Compound, System, Theory, Remark, Arrhenius activation energy of the reaction from the adsorbed state (250 °C) [eV], Log10 of the rate constant of the reaction from the adsorbed state in s⁻¹ (250 °C), Log10 of the reverse rate constant in s⁻¹ (250 °C), "Log10 of the forward rate per site in s⁻¹, ignoring the reverse reaction (250 °C)"
OH-terminated amorphous SiO2 (4.1 OH nm⁻²), "reaction OctPO3H2 → C8H18O3P* + H* (by O-H scission, opening one of the surface's Si-O bonds; OctPO3H2 = octylphosphonic acid), 2.90 nm² cell, gas at 10 Pa", transition-state theory on rev-vdW-DF2//r²SCAN+rVV10, this method missed its lab check on sticking probabilities; a lower path may exist; one patch of a glass that a learned potential made; the slab has a lower form, 0.73, 5.0, 6.7, 3.4